DFT results

Formula & Space group & Functional & Result \\
\hline
orthorhombic EuRbSiS$_{4}$ & P2$_{1}$2$_{1}$2$_{1}$, no. 19 & r2SCAN+rVV10 & mean Rb Bader volume 28.5 Å^3; mean Eu Bader volume 17.9 Å^3; mean Si Bader volume 5.4 Å^3; mean S Bader volume 32.4 Å^3 \\
monoclinic C$_{7}$H$_{8}$CdN$_{4}$O$_{5}$S & P2$_{1}$, no. 4 & r2SCAN+rVV10 & mean Cd Bader volume 14.9 Å^3; mean C Bader volume 9.8 Å^3; mean O Bader volume 16.6 Å^3; mean N Bader volume 13.5 Å^3; mean H Bader volume 4.4 Å^3; mean S Bader volume 3.6 Å^3 \\
rhombohedral Sc$_{3}$BiTl$_{4}$Te$_{8}$ & R$\bar{3}$m, no. 166 & r2SCAN+rVV10 & mean Tl Bader volume 31.4 Å^3; mean Bi Bader volume 25.4 Å^3; mean Sc Bader volume 12.2 Å^3; mean Te Bader volume 40.8 Å^3 \\
K3Ti2TaO8 & P-3m1 & r²SCAN & mean K Bader volume 18.9 Å^3; mean Ti Bader volume 8.4 Å^3; mean Ta Bader volume 9.0 Å^3; mean O Bader volume 16.8 Å^3 \\
monoclinic CuFr$_{2}$I$_{4}$ & P2$_{1}$/m, no. 11 & r2SCAN+rVV10 & mean Fr Bader volume 43.7 Å^3; mean Cu Bader volume 15.9 Å^3; mean I Bader volume 50.9 Å^3 \\
orthorhombic PbC$_{4}$N$_{6}$ & Pnma, no. 62 & r²SCAN & mean Pb Bader volume 21.3 Å^3; mean C Bader volume 7.6 Å^3; mean N Bader volume 18.5 Å^3 \\
monoclinic ZnPdCa & C2/m, no. 12 & r²SCAN & mean Ca Bader volume 14.1 Å^3; mean Pd Bader volume 26.6 Å^3; mean Zn Bader volume 19.8 Å^3 \\
tetragonal AuFr$_{5}$O$_{2}$Te & P4/mmm, no. 123 & r2SCAN+rVV10 & mean Fr Bader volume 42.7 Å^3; mean Au Bader volume 35.1 Å^3; mean O Bader volume 15.9 Å^3; mean Te Bader volume 62.1 Å^3 \\